Computed values

Within PBE0-D3(BJ) on a saddle from the learned potential OrbMol-v2, the abstraction Si(OCH3)4(g) + F(g) → Si(OCH2)(OCH3)3(g) + HF(g) (remark: not checked against measurements; DFT didn't confirm this saddle) is found to have an electronic energy of the doublet transition state relative to the separated reactants of -7.9 kJ mol⁻¹.